DFT results

r2SCAN meta-GGA gives a Zn atom (bonded to 4 O; 2.89 Å from the defect) at interstitial H (charge +1; as a hydroxyl; nearest metals Zn at 2.5 Å, Ga at 2.5 Å, Zn at 2.6 Å, Zn at 2.9 Å and Zn at 3.1 Å) in gallium zinc oxide (amorphous, 1 Ga per 2 Zn) (remark: not checked against measurements; a learned potential made the glass; without the cell's charged background, about 0.2 eV higher per unit of positive charge; with the core hole its sign may differ) an initial-state Zn 1s binding energy relative to the average for zinc in the defect-free film of -0.49 eV and a Zn 1s binding energy shift in the initial-state approximation, relative to the same atom without the defect of 0.03 eV.